First-principles data

Q: What does DFT (r2SCAN) give for Cu3NbSe3S [R3m] (+2% biaxial strain in the (11-20) plane)?
A: The CBM effective mass is 1.10 m₀.

Task: estimate the r²SCAN+D3(BJ) result for MoSnSi [P3212] (-3% biaxial strain in the (0001) plane, other dimensions held).
Answer: strain energy per atom 39.91 meV atom⁻¹ and average in-plane stress (tensile positive) -14.37 GPa

Q: What does DFT (PBEsol) give for HfSi2O6 [C222]?
A: The CBM effective mass is 0.57 m₀.

Task: estimate the DFT (r2SCAN) result for CdIn [P-6m2] (remark: without LO-TO splitting).
Answer: highest phonon wavenumber at q = 0 (without LO–TO splitting) 104 1/cm

Task: estimate the PET-MAD-S 1.6 (machine-learned potential) result for C [Fd-3m] (+3.6% biaxial strain in the (001) plane).
Answer: lowest zone-centre optic mode frequency (negative when imaginary) 1191 1/cm

Q: What does DFT-LDA give for TaW2Si6 [C2/m]?
A: The density of states within about 0.2 eV of the Fermi energy is 0.243 states/eV per atom.

Task: estimate the PBE+D3(BJ) result for Sn2ZnO3 [P4/nmm].
Answer: lowest zone-centre optic mode frequency (negative when imaginary) -120.0 1/cm

Task: estimate the rev-vdW-DF2 result for an atomically thin sheet of BO2N (+0.5% uniaxial strain in its plane, at right angles to a shortest lattice vector) (remark: doubtful).
Answer: electron affinity χ 7.42 eV